band alignment (HSE06, as a correction to r2SCAN+rVV10) predicts that a (11-20)-oriented MgGeO₃ surface [No. 161] (against: InP) has a ΔE_c relative to InP (HSE06, most stable surface) of -0.13 eV, a VBO for holes coming from InP (HSE06, most stable face) of 3.39 eV and a barrier height min(Φ_e, Φ_h) from InP at the HSE06 level of -0.13 eV.
band alignment (HSE06, as a correction to r2SCAN+rVV10) gives a (001)-oriented K₂AgNbS₄ surface [No. 70] (against: InP) (remark: about 0.7 eV more on a face of like energy) a ΔE_c relative to InP (HSE06, most stable surface) of 1.72 eV.
band alignment (HSE06, as a correction to r2SCAN+rVV10) gives a (11-20)-oriented rhombohedral NaNbO₃ surface [No. 161] (against: InP) (remark: a learned potential puts a cut that couldn't be used 0.18 J/m² lower) a ΔE_c relative to InP (HSE06, most stable surface) of 0.60 eV, a VBO for holes coming from InP (HSE06, most stable face) of 2.30 eV and a barrier height min(Φ_e, Φ_h) from InP at the HSE06 level of 0.60 eV.
band alignment (HSE06, as a correction to r2SCAN+rVV10) predicts that a (201)-oriented Ga(OH)₂F surface [No. 5] (against: InP) (remark: a learned potential puts a cut that couldn't be used 0.16 J/m² lower) has a ΔE_c relative to InP (HSE06, most stable surface) of 0.68 eV, a VBO for holes coming from InP (HSE06, most stable face) of 3.79 eV and a barrier height min(Φ_e, Φ_h) from InP at the HSE06 level of 0.68 eV.